Computed values

At the MACE-MPA-0 (machine-learned potential) level, SrNiS3 (No. 194) (remark: doubtful: the cell is unstable against strain in DFT) shows an elastic constant C11 of 90.94 GPa, an elastic constant C12 of 65.15 GPa, an elastic constant C13 of 34.72 GPa, an elastic constant C33 of 82.62 GPa and an elastic constant C44 of -8.61 GPa.
According to EAM (force field), MoNi3 (Pm-3m) has an elastic constant C11 of 138.6 GPa, an elastic constant C12 of 155.8 GPa, an elastic constant C44 of 118.9 GPa and a highest zone-centre vibration of the computed cell of 305.0 cm⁻¹.
According to PET-OMat-S (machine-learned potential), PtPdGe (P4/nmm) has an elastic constant C11 of 179.3 GPa, an elastic constant C12 of 141.5 GPa, an elastic constant C13 of 114.5 GPa, an elastic constant C33 of 269.8 GPa, an elastic constant C44 of -5.70 GPa and a highest zone-centre vibration of the computed cell of 266.4 cm⁻¹.